Computed values

crystal & space group & method & mean distance from the S site to its 6 nearest neighbours [Å] \\
\hline
monoclinic Mg$_{2}$SnCdS$_{4}$ & C2/m, No. 12 & DFT (PBEsol) & 2.702 \\
MgCd2Hg2S5 & C2/m & DFT (r2SCAN) & 2.727 \\